## La2Ir3Ge5 [Ibam], (010) surface
DFT-r2SCAN results
r2SCAN molecular adsorption energy of H2O: -0.84 eV

## UCoAl [P-62m], (11-21) surface
DFT-r2SCAN results
r2SCAN molecular adsorption energy of H2O: -0.72 eV